compound & method & energy relative to the starting structure [eV] \\
\hline
Si: the Si(001) surface with 3 Cl added and 2 Si removed, structure d80712 & PBEsol & 0.05 \\
HfO2: the (−111) surface of monoclinic HfO2 with 3 F, 1 O and 2 H added, structure f59f0e & PBEsol & -1.02 \\
GaN: GaN with 1 C, 1 O and 1 H added, and 2 Ga and 1 N removed, structure 63786c & PBEsol & -14.36 \\
In2O3: In2O3 with 2 Ga, 1 O and 1 Si added, and 3 In removed, in charge state −1, structure 9814b6 & r2SCAN & -0.60 \\
SiC: 4H-SiC with 1 Al and 3 C added, and 3 Si removed, structure ce632a & PBEsol & -10.14 \\
AlN: AlN with 1 C and 2 O added, and 2 N removed, structure bcf5d7 & PBEsol & -0.04 \\
Ru: the Ru(0001) surface with 1 O and 2 H added, structure 8c3b46 & r2SCAN & -1.12 \\
TiN: the TiN(001) surface with 1 Al and 2 H added, structure f88e4f & PBEsol & -6.26 \\
WS2: monolayer WS2 with 1 O and 2 H added, and 2 W removed, structure c3795e & PBEsol & 0.29 \\
SiO2: α-quartz with 1 C and 2 H added, in charge state +2, structure 60b75d & PBEsol & -4.28 \\
Al2O3: the α-Al2O3(0001) surface with 1 F, 1 O and 1 H added, structure 7c530d & PBEsol & -1.51 \\